Simulation summary

Q: What does r²SCAN give for Sr₂Pt₄ZnAl₃ (P4̄m2)?
A: The Pt 5d orbital occupancy per atom is 9.2, the DOS-weighted average of E − E_F over occupied Pt 5d states is -3.64 eV, the Zn 3d orbital occupancy per atom is 10, the DOS-weighted average of E − E_F over occupied Zn 3d states is -7.37 eV, the Al 3p orbital occupancy per atom is 2.3 and the DOS-weighted average of E − E_F over occupied Al 3p states is -3.36 eV.